First-principles data

formula & space group & system & functional & result \\
\hline
Mo2Sn2S7Se & P3m1 & at 1 GPa & rVV10 & calculated band gap 0.00 eV \\
ordered In$_{0.75}$Ga$_{0.25}$As$_{0.5}$Sb$_{0.5}$ & Pmm2, #25 & ε_[010] = +0.5%, uniaxial & PET-OMat-S (machine-learned potential) & energy relative to the unstrained cell 0.149 meV/atom; uniaxial stress, positive in tension 0.301 GPa \\